formula & space group & case & method & remark & substitution energy E$_{sub}$ [eV] \\
\hline
ilmenite (TiFeO$_3$) & - & Ru substitutional on Fe (RuFe), sublattice concentration 1/8 & DFT-PBEsol & - & 1.42 \\
Sc$_2$InAl$_2$N$_5$ & R3m, no. 160 & Zn substitutional on In (ZnIn), sublattice concentration 1/4 & PET-OMAD-S (machine-learned potential) & - & 0.11 \\
zirconium carbosulfide MAX phase & - & N substitutional on S (NS), sublattice concentration 1/8 & PET-OMat-S (machine-learned potential) & - & 1.49 \\
Pb$_2$SnTiO$_6$ & P4mm, no. 99 & Sc substitutional on Sn (ScSn), sublattice concentration 1/4 & DFT-PBEsol & - & -3.53 \\
HfTiSSe$_3$ & P3m1, no. 156 & Sb substitutional on Se (SbSe) (site 3 of 3), sublattice concentration 1/12 & PET-OMAD-S (machine-learned potential) & doubtful: it includes the strain energy of another functional's geometry & 1.86 \\
WS$_2$ (tungsten disulphide) & P6$_3$/mmc, no. 194 & I substitutional on S (IS), sublattice concentration 1/16 & PET-OMat-S+D3(BJ) (machine-learned potential) & - & 1.75 \\
2H-SiC & P63mc & Bi substituting for Si, 1 in 18 & DFT-PBE & - & 6.34 \\
CrFeO3 & R-3 & Ni substituting for Fe, 1 in 8 & DFT-PBE & - & 0.92 \\
ordered Ge$_{0.75}$Si$_{0.25}$ & P3m1, no. 156 & Al substitutional on Ge (AlGe) (site 5 of 9), sublattice concentration 1/27 & PET-MAD-S 1.6 (machine-learned potential) & - & 0.26 \\
NaIO2F2 & Cmcm & Hg substituting for Na, 1 in 4 & DFT-PBEsol & - & 4.64 \\
CaY$_2$Te$_2$Se$_2$ & P2/m, no. 10 & Bi substitutional on Se (BiSe), sublattice concentration 1/8 & DFT-PBEsol & - & 3.30 \\
ordered W$_{0.5}$Mo$_{0.5}$O$_3$ & P4mm, no. 99 & Nb substitutional on Mo (NbMo), sublattice concentration 1/4 & DFT-r2SCAN & - & -0.89 \\
HfZrTiN$_3$ & P3m1, no. 156 & F substitutional on N (FN) (next to 3 Ti and 3 Zr), sublattice concentration 1/12 & PET-MAD-S 1.6 (machine-learned potential) & - & 0.06 \\
Ta$_5$NbN$_6$ & Cm, no. 8 & Ru substitutional on Ta (RuTa) (site 4 of 4), sublattice concentration 1/10 & PET-OMat-S (machine-learned potential) & - & 3.96 \\
chalcopyrite AgGaSe2 & I-42d & Pb substituting for Ag, 1 in 8 & DFT-PBE & - & 0.80 \\
CaMnAsBi & I$\bar{4}$m2, no. 119 & Ni substitutional on Mn (NiMn), 1 in every 10, with +3% equibiaxial strain parallel to (001) in the ordered crystal's frame & DFT (LDA) & doubtful: it includes the strain energy of another functional's geometry & -0.28 \\
MoN (molybdenum mononitride) & P31c, no. 159 & O substitutional on N (ON) (site 2 of 2), sublattice concentration 1/16 & DFT-r2SCAN & - & -1.33 \\
Be$_3$ZnO$_4$ & Amm2, no. 38 & F substitutional on O (FO) (next to 4 Be), sublattice concentration 1/16 & SevenNet-0 (machine-learned potential) & - & 0.96 \\
Th$_2$SbN$_2$ & I4/mmm, no. 139 & Bi substitutional on Sb (BiSb), biaxial ε$_∥$ = -2% on (001), doping level 1/5 & DFT-PBEsol & - & 0.11 \\
willemite-II silicon nitride & - & Ga substitutional on Si (GaSi), sublattice concentration 1/12 & SevenNet-0 (machine-learned potential) & - & 2.64 \\
Hf$_2$TiCN$_2$ & I4mm, no. 107 & Sn substitutional on Ti (SnTi), sublattice concentration 1/5 & PET-OMAD-S (machine-learned potential) & - & 5.61 \\
Ca$_4$BiAs & I4mm, no. 107 & Ni substitutional on As (NiAs), sublattice concentration 1/5 & DFT (LDA) & doubtful: it includes the strain energy of another functional's geometry & 4.20 \\
ordered Cd$_{0.8}$Hg$_{0.2}$S & Cm, no. 8 & Cl substitutional on S (ClS) (site 3 of 5), sublattice concentration 1/15 & DFT-PBE & - & 0.01 \\
ordered Ga$_{0.5}$Al$_{0.5}$P & P$\bar{4}$m2, no. 115 & In substitutional on Al (InAl), sublattice concentration 1/8 & RPBE & doubtful: it includes the strain energy of another functional's geometry & 0.93 \\